Simulation summary

## amorphous 3:2:1 indium-gallium-zinc oxide, In atom (bonded to 6 O at 2.11 to 2.36 Å), undefected host, quenched structure no. 5
r2SCAN results
remark: such values missed their lab check, which had only other elements; a learned potential made the glass
¹¹⁵In nuclear quadrupole coupling constant (C_Q): 131 MHz
quadrupolar asymmetry: 0.40

## In-Ga-O in the amorphous phase (In:Ga at. ratio 2:1), In atom (bonded to 6 O; 3.94 Å from the defect) at two interstitial H from a split H2 (charge 0; as one H on metal and a hydroxyl; the metals nearest to either H are In at 1.8 Å, Ga at 2.6 Å, In at 2.7 Å, In at 2.7 Å and In at 2.8 Å)
HSE06 on r2SCAN geometries results
remark: such values missed their lab check, which had only other elements; a learned potential made the glass
¹¹⁵In nuclear quadrupole coupling constant (C_Q): 250 MHz

## In-Zn-O in the amorphous phase (In:Zn at. ratio 5:1), In atom (bonded to 5 O at 2.06 to 2.21 Å) (the higher in coupling of 2 such), undefected host, quenched structure no. 5
r2SCAN results
remark: such values missed their lab check, which had only other elements; a learned potential made the glass
¹¹⁵In nuclear quadrupole coupling constant (C_Q): 221 MHz
quadrupolar asymmetry: 0.50

## In-Ga-O in the amorphous phase (In:Ga at. ratio 1:2), In atom (bonded to 6 O at 2.12 to 2.35 Å), undefected host, quenched structure no. 4
r2SCAN results
remark: such values missed their lab check, which had only other elements; a learned potential made the glass
¹¹⁵In nuclear quadrupole coupling constant (C_Q): -200 MHz
quadrupolar asymmetry: 0.71